* NbFe4Pd (space group No. 216): r2SCAN+rVV10 magnetization M 1.5 Bohr magnetons per atom
* nickel metasilicate (NiSiO3) (space group No. 148), -2.25% [0001] uniaxial strain, lateral dimensions fixed: PBEsol+U magnetization M 0.4 Bohr magnetons per atom
* TiIrCoAl (space group No. 216): GGA-PBEsol magnetization M 0.2 Bohr magnetons per atom
* alpha-O (space group C2/m), at 3 GPa: rVV10 magnetization M 1.0 Bohr magnetons per atom